Computed values

formula	case	functional	remark	result
hydroxylated m-HfO2(-111) termination (per nm²: 2.3 terminal OH, 2.3 μ-OH, 2.3 H2O)	surface O atom (bonded to H and Hf, and to Mg of the adsorbate; level with the adsorbate-free surface's top heavy atom) beside the adsorbed product of the step O-H* + MgCp2 → O-Mg(C5H5)* + CpH, surface coverage 0.76 nm⁻²	r²SCAN ΔSCF on r²SCAN+rVV10 geometries	its lab check passed, but had no case like this; the product may have lower forms	BE(O 1s) relative to E_vac of the surface prior to adsorption (single-line experimental calibration) 535.88 eV; O 1s CLS relative to the substrate component 1.14 eV; O 1s CLS in the initial-state approximation, relative to the substrate peak -0.16 eV; O 1s XPS shift due to final-state effects, measured from the substrate's own peak 1.30 eV
(101)-oriented α-cristobalite SiO2 with a single-silanol surface concentration of 4.9 × 10¹⁴ cm⁻²	O atom (in C2H6OSSb; bonded to C and Sb; accepting an H bond from O) of the adsorbed product of the step O-Sb(OEt)2* + H2S → O-Sb(OEt)(SH)* + EtOH (earlier: Sb(OEt)3 binds at O-H and loses OEt as EtOH), surface coverage 0.61 nm⁻²	PBEsol ΔSCF on r²SCAN+rVV10 geometries	its lab check passed, but had no case like this; the product may have lower forms; less sure, as electrons probably drifted into a level that the hole pulls down	BE(O 1s) relative to E_vac of the surface prior to adsorption (single-line experimental calibration) 537.43 eV; O 1s CLS relative to the substrate component -0.51 eV
hydroxylated α-Al2O3(0001), with 15.3 bridging OH per nm²	surface O atom (bonded to 2 Al, and to W of the adsorbate; accepting an H bond from O; level with the adsorbate-free surface's top heavy atom; one of 2 alike) beside the adsorbed product of the step O-H* + O-WF5* → (O)2WF4* + HF (earlier: WF6 binds at O-H and loses F as HF), coverage 0.73 per nm²	PBEsol ΔSCF on r²SCAN+rVV10 geometries	its lab check passed, but had no case like this; the product may have lower forms	BE(O 1s) relative to E_vac of the surface prior to adsorption (single-line experimental calibration) 534.81 eV; O 1s CLS relative to the substrate component 0.47 eV